Computed values

The band of the wag of BH2 bonded to two Ge (one mode per cell) at the reacting site after the step B2H6(g) → BH3* + BH3(g) (at the two atoms of one dimer (bare Ge and bare Ge)) on (2×1) Ge(001) with H termination everywhere else (in-plane cell area of 2.6 nm²) was studied in rev-vdW-DF2 (remark: the product may have lower forms), where its harmonic frequency equals 695 cm⁻¹.

The etch step CF4(g) → CF3 (on 3 Ta) + F (on 3 Ta) (CF4 breaking its C-F bond) on bare θ-TaN(0001), ending in Ta (0.89 nm² cell) was studied in r2SCAN+rVV10 (remark: a structure isn't fully relaxed; its electronic state is in doubt; the surface is metastable, as it has a lower form), where its ZPE correction to E_a (from the adsorbed state) equals -0.06 eV and its difference in zero-point vibrational energy between the transition state and the separated reactants equals -0.05 eV.

Within PBEsol ΔSCF on r2SCAN+rVV10 geometries, a surface N atom (bonded to 2 Si, and to O of the adsorbate; 0.3 Å above the adsorbate-free surface's top heavy atom) beside reacted O3 (split into OH (with H from the slab, on Si), O (on Si) and O (on N)) on β-Si3N4(0001) with 6.0 Si-H and 6.0 NH per nm² (coverage 0.67 × 10¹⁴ cm⁻²) (remark: its lab check passed, but had no case like this; other products may be lower; less sure, as electrons probably drifted into a level that the hole pulls down) is found to have an E_B(N 1s) (adsorbate-free surface E_vac = 0, calibrated to one experimental line) of 404.11 eV and a N 1s CLS relative to the substrate component of 2.49 eV.

As-segregated Mo(001)/TiN(001) coincidence interface (1 solute per 0.79 nm², 8:9 surface unit cell match, twist angle 45°, TiN strain -0.7% and -0.7%) was studied in RPBE (remark: the same calculation in r2SCAN missed its lab check; an idealized interface, with no sites tried inside the TiN), where its Rice-Wang embrittlement energy per solute atom, signed negative for embrittlers and positive for cohesion enhancers, solute ending up on the Mo fracture surface equals -1.40 eV.